Calculated properties

At the HSE level, Cl2KLiO8 (P-3) shows a calculated least direct gap of 8.23 eV, a density of 2.34 g/cm³ and an energy above competing phases of 90 meV/atom.